First-principles data

According to PBEsol + Boltzmann transport, C/IrAl(110), CsCl-type substrate, one adsorbed C atom per cell (surface unit cell of area 101 Å²) (remark: the same calculation in r2SCAN missed its lab check on pure metals; a wider cell would probably scatter more) has a diffuseness 1 - p of electron scattering (share of drift momentum lost, 0 if specular) of 0.292, an added resistivity times thickness per surface of a thick film (averaged over current directions) of 11.90 μΩ cm nm, an added resistivity times thickness per surface of a thick film (current along [001]) of 7.77 μΩ cm nm, an added resistivity times thickness per surface of a thick film (current along [1-10]) of 15.90 μΩ cm nm, a diffuse-scattering cross-section per defect of 6.0 Å² and a rise in resistivity times thickness over the clean surface's, scaled to one defect per nm² of 2.43 μΩ cm nm.

At the PBEsol + SOC + Boltzmann transport level, IrSi (MnP-type) (101) plane, Ir-terminated, no roughness or adsorbates (as-cut d12 = 0.21 Å, second layer (Si), 1x1 surface unit cell) (remark: the same calculation in r2SCAN missed its lab check on pure metals) shows a diffuseness 1 - p of electron scattering (share of drift momentum lost, 0 if specular) of 0.598, an added resistivity times thickness per surface of a thick film (averaged over current directions) of 20.48 μΩ cm nm, an added resistivity times thickness per surface of a thick film (current along [010]) of 0.74 μΩ cm nm, an added resistivity times thickness per surface of a thick film (current along [10-1]) of 40.40 μΩ cm nm, a diffuseness 1 - p of electron scattering (share of drift momentum lost, 0 if specular) (before relaxation) of 0.544 and an added resistivity times thickness per surface of a thick film (if it were fully diffuse) of 34.22 μΩ cm nm.

At the PBEsol + Boltzmann transport level, fcc Cu(110) covered by a random lattice gas of Cu adatoms at 0.75 monolayer coverage (2 structures sampled and averaged, surface repeat unit of 108 Å²) (remark: the same calculation in r2SCAN missed its lab check) shows a diffuseness 1 - p of electron scattering (share of drift momentum lost, 0 if specular) of 0.267, an added resistivity times thickness per surface of a thick film (averaged over current directions) of 3.50 μΩ cm nm, an added resistivity times thickness per surface of a thick film (current along [1-10]) of 3.06 μΩ cm nm and an added resistivity times thickness per surface of a thick film (current along [001]) of 3.94 μΩ cm nm.

According to PBEsol + SOC + Boltzmann transport, F/PtSi(010), MnP-type substrate, one adsorbed F atom per cell (surface unit cell of area 134 Å²) (remark: the same calculation in r2SCAN missed its lab check on pure metals) has a diffuseness 1 - p of electron scattering (share of drift momentum lost, 0 if specular) of 0.568, an added resistivity times thickness per surface of a thick film (averaged over current directions) of 15.76 μΩ cm nm, an added resistivity times thickness per surface of a thick film (current along [100]) of 16.42 μΩ cm nm, an added resistivity times thickness per surface of a thick film (current along [001]) of 14.98 μΩ cm nm, a diffuse-scattering cross-section per defect of 33.8 Å² and a rise in resistivity times thickness over the clean surface's, scaled to one defect per nm² of 9.38 μΩ cm nm.

At the PBEsol + Boltzmann transport level, Al-terminated C2/m CuAl(001) with one adsorbed H atom per cell (cut with its top layer 0.22 Å above the next (Al) layer, termination variant 1, 146 Å² surface cell, cell with β = 125°) (remark: the same calculation in r2SCAN missed its lab check on pure metals; the bare face reconstructs in this cell; includes a change of the whole surface's reconstruction) shows a diffuseness 1 - p of electron scattering (share of drift momentum lost, 0 if specular) of 0.583, an added resistivity times thickness per surface of a thick film (averaged over current directions) of 13.53 μΩ cm nm, an added resistivity times thickness per surface of a thick film (current along [010]) of 9.81 μΩ cm nm, an added resistivity times thickness per surface of a thick film (current along [100]) of 17.23 μΩ cm nm, a diffuse-scattering cross-section per defect of 3.7 Å² and a rise in resistivity times thickness over the clean surface's, scaled to one defect per nm² of 0.85 μΩ cm nm.

According to r²SCAN + Boltzmann transport, a single oxygen adatom per cell on the (111) face of L12-phase Al₃Zr (surface unit cell of area 116 Å²) (remark: this method missed its lab check on pure metals; a wider cell would probably scatter more) has a diffuseness 1 - p of electron scattering (share of drift momentum lost, 0 if specular) of 0.531, an added resistivity times thickness per surface of a thick film of 9.33 μΩ cm nm, a diffuse-scattering cross-section per defect of 4.6 Å² and a rise in resistivity times thickness over the clean surface's, scaled to one defect per nm² of 0.80 μΩ cm nm.

At the r²SCAN + Boltzmann transport level, C54 TiSi2(001) under a thin melt-quenched SiO2 layer deposited with about 4 extra O atoms per nm² (layer of 42 atoms per nm², mean of 2 samples, 157 Å² surface cell, with a the shortest axis and c the longest) (remark: this method missed its lab check on pure metals; a learned potential made the layer; the bare face reconstructs in this cell) shows a diffuseness 1 - p of electron scattering (share of drift momentum lost, 0 if specular) of 0.821, an added resistivity times thickness per surface of a thick film (averaged over current directions) of 13.49 μΩ cm nm, an added resistivity times thickness per surface of a thick film (current along [100]) of 15.29 μΩ cm nm and an added resistivity times thickness per surface of a thick film (current along [010]) of 11.68 μΩ cm nm.

According to r²SCAN + Boltzmann transport, bcc W(100) with one adsorbed Ru atom per cell (161 Å² surface cell) (remark: this method missed its lab check; the bare face reconstructs in this cell) has a diffuseness 1 - p of electron scattering (share of drift momentum lost, 0 if specular) of 0.655, an added resistivity times thickness per surface of a thick film of 12.75 μΩ cm nm, a diffuse-scattering cross-section per defect of 36.8 Å² and a rise in resistivity times thickness over the clean surface's, scaled to one defect per nm² of 7.15 μΩ cm nm.

According to LAK + Boltzmann transport, hcp Ru(0001) under a graphene monolayer (surface unit cell of area 101 Å²) (remark: the same calculation in r2SCAN missed its lab check) has a diffuseness 1 - p of electron scattering (share of drift momentum lost, 0 if specular) of 0.319 and an added resistivity times thickness per surface of a thick film of 2.28 μΩ cm nm.

According to PBEsol + Boltzmann transport, N adatom on fcc Al(100), one per surface cell (surface unit cell of area 128 Å²) (remark: the same calculation in r2SCAN missed its lab check) has a diffuseness 1 - p of electron scattering (share of drift momentum lost, 0 if specular) of 0.471, an added resistivity times thickness per surface of a thick film of 4.99 μΩ cm nm, a diffuse-scattering cross-section per defect of 51.3 Å² and a rise in resistivity times thickness over the clean surface's, scaled to one defect per nm² of 5.43 μΩ cm nm.

According to r²SCAN + Boltzmann transport, Al-terminated θ-CuAl2(100) with a flat, clean surface (as-cut d12 = 1.09 Å, second layer (Al), 1x1 surface unit cell) (remark: this method missed its lab check on pure metals; the bare face reconstructs in a wider cell) has a diffuseness 1 - p of electron scattering (share of drift momentum lost, 0 if specular) of 0.342, an added resistivity times thickness per surface of a thick film (averaged over current directions) of 4.99 μΩ cm nm, an added resistivity times thickness per surface of a thick film (current along [001]) of 3.56 μΩ cm nm, an added resistivity times thickness per surface of a thick film (current along [010]) of 6.43 μΩ cm nm, a diffuseness 1 - p of electron scattering (share of drift momentum lost, 0 if specular) (before relaxation) of 0.373 and an added resistivity times thickness per surface of a thick film (if it were fully diffuse) of 14.59 μΩ cm nm.

At the LAK + Boltzmann transport level, Al* on hcp Ru(0001), one adsorbate per cell (surface unit cell of area 101 Å²) (remark: the same calculation in r2SCAN missed its lab check) shows a diffuseness 1 - p of electron scattering (share of drift momentum lost, 0 if specular) of 0.327, an added resistivity times thickness per surface of a thick film of 2.35 μΩ cm nm, a diffuse-scattering cross-section per defect of 29.6 Å² and a rise in resistivity times thickness over the clean surface's, scaled to one defect per nm² of 2.12 μΩ cm nm.

At the LAK + Boltzmann transport level, Ni/NiSi(010), MnP-type substrate, one adsorbed Ni atom per cell (surface unit cell of area 114 Å²) (remark: the same calculation in r2SCAN missed its lab check on pure metals) shows a diffuseness 1 - p of electron scattering (share of drift momentum lost, 0 if specular) of 0.607, an added resistivity times thickness per surface of a thick film (averaged over current directions) of 13.21 μΩ cm nm, an added resistivity times thickness per surface of a thick film (current along [100]) of 11.02 μΩ cm nm, an added resistivity times thickness per surface of a thick film (current along [001]) of 15.40 μΩ cm nm, a diffuse-scattering cross-section per defect of 23.7 Å² and a rise in resistivity times thickness over the clean surface's, scaled to one defect per nm² of 5.15 μΩ cm nm.

At the r²SCAN + Boltzmann transport level, I4/mmm Pt2Si(112) with a flat, clean surface (surface unit cell of area 137 Å²) (remark: this method missed its lab check on pure metals) shows a diffuseness 1 - p of electron scattering (share of drift momentum lost, 0 if specular) of 0.789, an added resistivity times thickness per surface of a thick film (averaged over current directions) of 23.66 μΩ cm nm, an added resistivity times thickness per surface of a thick film (current along [11-1]) of 19.77 μΩ cm nm, an added resistivity times thickness per surface of a thick film (current along [1-10]) of 27.52 μΩ cm nm, a diffuseness 1 - p of electron scattering (share of drift momentum lost, 0 if specular) (before relaxation) of 0.790 and an added resistivity times thickness per surface of a thick film (if it were fully diffuse) of 29.99 μΩ cm nm.

At the LAK + Boltzmann transport level, C54 TiSi2(001) with one adsorbed S atom per cell (157 Å² surface cell, with a the shortest axis and c the longest) (remark: the same calculation in r2SCAN missed its lab check on pure metals; the bare face reconstructs in this cell) shows a diffuseness 1 - p of electron scattering (share of drift momentum lost, 0 if specular) of 0.550, an added resistivity times thickness per surface of a thick film (averaged over current directions) of 9.00 μΩ cm nm, an added resistivity times thickness per surface of a thick film (current along [100]) of 9.43 μΩ cm nm, an added resistivity times thickness per surface of a thick film (current along [010]) of 8.56 μΩ cm nm, a diffuse-scattering cross-section per defect of 44.3 Å² and a rise in resistivity times thickness over the clean surface's, scaled to one defect per nm² of 7.25 μΩ cm nm.

According to PBEsol + Boltzmann transport, bcc Mo(100) roughened by a two-layer-high mound of about one monolayer of its own atoms (surface unit cell of area 159 Å²) (remark: the same calculation in r2SCAN missed its lab check; the bare face reconstructs in this cell) has a diffuseness 1 - p of electron scattering (share of drift momentum lost, 0 if specular) of 0.887 and an added resistivity times thickness per surface of a thick film of 10.87 μΩ cm nm.

At the LAK + Boltzmann transport level, bcc Mo(100) capped with a thin melt-quenched TiN layer (44 atoms/nm² layer, averaged over 2 samples, 159 Å² surface cell) (remark: the same calculation in r2SCAN missed its lab check; a learned potential made the layer; the bare face reconstructs in this cell; so thin a layer can crystallize, which makes the result depend on the cell; a lower electronic state was found but not used) shows a diffuseness 1 - p of electron scattering (share of drift momentum lost, 0 if specular) of 0.708 and an added resistivity times thickness per surface of a thick film of 9.52 μΩ cm nm.

According to PBEsol + SOC + Boltzmann transport, fcc Ir(100) with 7.6 O atoms per nm², deposited at random and annealed (mean of 2 samples, 118 Å² surface cell) (remark: the same calculation in r2SCAN missed its lab check) has a diffuseness 1 - p of electron scattering (share of drift momentum lost, 0 if specular) of 0.710 and an added resistivity times thickness per surface of a thick film of 5.46 μΩ cm nm.

According to r²SCAN + Boltzmann transport, CsCl-type ScAl(110) with 16.3 O atoms per nm², deposited at random and annealed (mean of 2 samples, 128 Å² surface cell) (remark: this method missed its lab check on pure metals; the bare face reconstructs in this cell) has a diffuseness 1 - p of electron scattering (share of drift momentum lost, 0 if specular) of 0.456, an added resistivity times thickness per surface of a thick film (averaged over current directions) of 17.21 μΩ cm nm, an added resistivity times thickness per surface of a thick film (current along [001]) of 16.71 μΩ cm nm and an added resistivity times thickness per surface of a thick film (current along [1-10]) of 17.69 μΩ cm nm.

At the PBEsol + SOC + Boltzmann transport level, fluorite AuAl2(110) under a thin melt-quenched TiN layer (44 atoms/nm² layer, averaged over 2 samples, 153 Å² surface cell) (remark: the same calculation in r2SCAN missed its lab check on pure metals; a learned potential made the layer; the bare face reconstructs in this cell; so thin a layer can crystallize, which makes the result depend on the cell) shows a diffuseness 1 - p of electron scattering (share of drift momentum lost, 0 if specular) of 0.895, an added resistivity times thickness per surface of a thick film (averaged over current directions) of 17.86 μΩ cm nm, an added resistivity times thickness per surface of a thick film (current along [1-10]) of 20.32 μΩ cm nm and an added resistivity times thickness per surface of a thick film (current along [001]) of 15.39 μΩ cm nm.

According to PBEsol + Boltzmann transport, Pmmn Cu3Al(100) with one adsorbed F atom per cell (92 Å² surface cell, with the a axis shorter than b) (remark: the same calculation in r2SCAN missed its lab check on pure metals) has a diffuseness 1 - p of electron scattering (share of drift momentum lost, 0 if specular) of 0.240, an added resistivity times thickness per surface of a thick film (averaged over current directions) of 3.87 μΩ cm nm, an added resistivity times thickness per surface of a thick film (current along [001]) of 3.64 μΩ cm nm, an added resistivity times thickness per surface of a thick film (current along [010]) of 4.10 μΩ cm nm, a diffuse-scattering cross-section per defect of 12.8 Å² and a rise in resistivity times thickness over the clean surface's, scaled to one defect per nm² of 2.07 μΩ cm nm.

According to LAK + Boltzmann transport, clean, flat fcc Rh(221) surface (1×1 lateral periodicity) (remark: the same calculation in r2SCAN missed its lab check) has a diffuseness 1 - p of electron scattering (share of drift momentum lost, 0 if specular) of 0.851, an added resistivity times thickness per surface of a thick film (averaged over current directions) of 4.66 μΩ cm nm, an added resistivity times thickness per surface of a thick film (current along [1-10]) of 3.75 μΩ cm nm, an added resistivity times thickness per surface of a thick film (current along [11-4]) of 5.58 μΩ cm nm, a diffuseness 1 - p of electron scattering (share of drift momentum lost, 0 if specular) (before relaxation) of 0.811 and an added resistivity times thickness per surface of a thick film (if it were fully diffuse) of 5.48 μΩ cm nm.

According to r²SCAN + Boltzmann transport, fluorite-type CoSi₂(111) (Si termination) annealed after random deposition of 6.8 nitrogen atoms per nm² (average of 2 samples, as-cut top layer 0.77 Å above the next (Co) layer, surface cell area 147 Å²) (remark: this method missed its lab check on pure metals; some of the deposited atoms didn't stay) has a diffuseness 1 - p of electron scattering (share of drift momentum lost, 0 if specular) of 0.707 and an added resistivity times thickness per surface of a thick film of 13.35 μΩ cm nm.

At the LAK + Boltzmann transport level, L12 Al3Li(111) with a flat, clean surface (primitive surface cell) (remark: the same calculation in r2SCAN missed its lab check on pure metals) shows a diffuseness 1 - p of electron scattering (share of drift momentum lost, 0 if specular) of 0.686, an added resistivity times thickness per surface of a thick film of 10.12 μΩ cm nm, a diffuseness 1 - p of electron scattering (share of drift momentum lost, 0 if specular) (before relaxation) of 0.684 and an added resistivity times thickness per surface of a thick film (if it were fully diffuse) of 14.74 μΩ cm nm.

At the PBEsol + Boltzmann transport level, thin TaN layer, melted and quenched, on top of an hcp-Ru(0001) surface (43 atoms/nm² layer, averaged over 2 samples, 101 Å² surface cell) (remark: the same calculation in r2SCAN missed its lab check; a learned potential made the layer) shows a diffuseness 1 - p of electron scattering (share of drift momentum lost, 0 if specular) of 0.759 and an added resistivity times thickness per surface of a thick film of 5.45 μΩ cm nm.

At the LAK + Boltzmann transport level, D022 Al3Hf(112) with one adsorbed H atom per cell (surface unit cell of area 116 Å²) (remark: the same calculation in r2SCAN missed its lab check on pure metals) shows a diffuseness 1 - p of electron scattering (share of drift momentum lost, 0 if specular) of 0.814, an added resistivity times thickness per surface of a thick film (averaged over current directions) of 21.53 μΩ cm nm, an added resistivity times thickness per surface of a thick film (current along [11-1]) of 24.46 μΩ cm nm, an added resistivity times thickness per surface of a thick film (current along [1-10]) of 18.59 μΩ cm nm, a diffuse-scattering cross-section per defect of 11.2 Å² and a rise in resistivity times thickness over the clean surface's, scaled to one defect per nm² of 2.97 μΩ cm nm.

At the PBEsol + SOC + Boltzmann transport level, P21/m AuAl(010) roughened by a half-monolayer strip of its own atoms between two straight steps (steps about 12.7 Å apart, 160 Å² surface cell, cell with β = 92°) (remark: the same calculation in r2SCAN missed its lab check on pure metals) shows a diffuseness 1 - p of electron scattering (share of drift momentum lost, 0 if specular) of 0.620, an added resistivity times thickness per surface of a thick film (averaged over current directions) of 12.99 μΩ cm nm, an added resistivity times thickness per surface of a thick film (current along [100], parallel to the steps) of 15.45 μΩ cm nm and an added resistivity times thickness per surface of a thick film (current perpendicular to [100], across the steps) of 10.49 μΩ cm nm.

At the PBEsol + Boltzmann transport level, Al-terminated Os2Al3-type Os2Al3(001) with a flat, clean surface (as-cut d12 = 1.26 Å, second layer (Os), 1x1 surface unit cell) (remark: the same calculation in r2SCAN missed its lab check on pure metals) shows a diffuseness 1 - p of electron scattering (share of drift momentum lost, 0 if specular) of 0.006, an added resistivity times thickness per surface of a thick film of 0.06 μΩ cm nm, a diffuseness 1 - p of electron scattering (share of drift momentum lost, 0 if specular) (before relaxation) of 0.002 and an added resistivity times thickness per surface of a thick film (if it were fully diffuse) of 10.18 μΩ cm nm.

According to r²SCAN + Boltzmann transport, I4/mmm Pt2Si(112) under a thin melt-quenched SiO2 layer (40 atoms/nm² layer, averaged over 2 samples, 137 Å² surface cell) (remark: this method missed its lab check on pure metals; a learned potential made the layer) has a diffuseness 1 - p of electron scattering (share of drift momentum lost, 0 if specular) of 0.889, an added resistivity times thickness per surface of a thick film (averaged over current directions) of 26.66 μΩ cm nm, an added resistivity times thickness per surface of a thick film (current along [11-1]) of 23.44 μΩ cm nm and an added resistivity times thickness per surface of a thick film (current along [1-10]) of 29.82 μΩ cm nm.

According to PBEsol + Boltzmann transport, fcc Ir(111) under a monolayer of hexagonal BN (surface unit cell of area 102 Å²) (remark: the same calculation in r2SCAN missed its lab check) has a diffuseness 1 - p of electron scattering (share of drift momentum lost, 0 if specular) of 0.541 and an added resistivity times thickness per surface of a thick film of 3.18 μΩ cm nm.

According to r²SCAN + Boltzmann transport, Ni-terminated CsCl-type NiAl(210) with a flat, clean surface (primitive surface cell) (remark: this method missed its lab check on pure metals) has a diffuseness 1 - p of electron scattering (share of drift momentum lost, 0 if specular) of 0.741, an added resistivity times thickness per surface of a thick film (averaged over current directions) of 9.67 μΩ cm nm, an added resistivity times thickness per surface of a thick film (current along [001]) of 8.11 μΩ cm nm, an added resistivity times thickness per surface of a thick film (current along [1-20]) of 11.24 μΩ cm nm, a diffuseness 1 - p of electron scattering (share of drift momentum lost, 0 if specular) (before relaxation) of 0.737 and an added resistivity times thickness per surface of a thick film (if it were fully diffuse) of 13.06 μΩ cm nm.

According to r²SCAN + Boltzmann transport, Al-terminated D513 Pd2Al3(0001) with a flat, clean surface (cut with its top layer 1.02 Å above the next (Pd) layer, primitive surface cell) (remark: this method missed its lab check on pure metals) has a diffuseness 1 - p of electron scattering (share of drift momentum lost, 0 if specular) of 0.089, an added resistivity times thickness per surface of a thick film of 1.88 μΩ cm nm, a diffuseness 1 - p of electron scattering (share of drift momentum lost, 0 if specular) (before relaxation) of 0.093 and an added resistivity times thickness per surface of a thick film (if it were fully diffuse) of 21.04 μΩ cm nm.